[r2SCAN] (011)-oriented PtRh₃Ge₄ surface in Pm, outermost layer 2 Ge, subsurface 2 Rh: WF = 4.45 eV
[r2SCAN with HSE06 band edges] Sm₂O₂CN₂ in P3̄m1, Sm self-interstitial (remark: further charges may be stable): zero-phonon line (ZPL) for hole capture at q = +2 = 2.72 eV, E_rel (h⁺ capture at q = +2) = 1.36 eV, mean phonon energy ħω for hole capture at q = +2 = 32 meV, HR factor S, lower limit (h⁺ capture, charge state +2) = 43.1, classical activation barrier to radiationless hole capture at a centre of charge +2 = 0.34 eV, photoluminescence peak energy for radiative recombination of a valence-band hole with the defect in charge state +2 = 1.36 eV
[r2SCAN] BaZrO3 in I4/mcm, (100) surface, ending in O over BaZrO, from the bulk band edges: electron affinity (EA) = 2.54 eV
[r2SCAN+rVV10 with HSE06 band edges] AlGaSr₂Se₅ in Cmc2₁, Ga-on-Al antisite defect: number of unpaired spins in charge state +1 = 1, number of unpaired spins in charge state 0 = 0.00, number of unpaired spins in charge state -1 = 1
[r2SCAN] (001)-oriented ZnPt₂LaSi surface in P4/nmm, outermost layer Pt, subsurface La: WF = 4.04 eV
[HSE06] (211)-oriented Bi₄Au₃La₃ surface in I4̄3d, outermost layer Au, subsurface Bi, from the bulk band edges: electron affinity (EA) = 3.94 eV
[HSE06] beta-WLa₂O₆, substitutional Nb on the W site, Wyckoff position 4a (0.05, 0.73, 0.82): (3+/2+) thermodynamic transition level above the valence band edge = 0.52 eV, (3+/2+) thermodynamic transition level below the conduction band edge = 4.23 eV
[r2SCAN] Mg2CoRh5B2 in P4/mbm, dilute O solute on B's site (remark: with a chemical potential of -1.53 eV for the replaced atom): heat of solution with respect to the pure elemental solute = -0.21 eV